Computed values

Within r2SCAN meta-GGA, Ge<sub>6</sub>As<sub>4</sub>SbP in #8 (remark: doubtful: it includes the strain energy of another functional's geometry) is found to have an E<sub>mix</sub> (ref. Ge<sub>3</sub>As<sub>2</sub>P and Ge<sub>3</sub>As<sub>2</sub>Sb, both C2/m) of 4.498 meV/atom.